Computed values

Task: estimate the HSE result for Br6CdTlV (No. 5).
Answer: calculated energy gap 2.1 eV

Q: What does HSE give for Co2Pd (No. 62)?
A: The calculated energy gap is 0.0 eV.

Q: What does r²SCAN give for C14 HoOs2 (remark: 4f levels left out)?
A: The calculated energy gap is 0.0 eV.

Task: estimate the r²SCAN result for AlNb2Ta3 (No. 65).
Answer: calculated energy gap 0.0 eV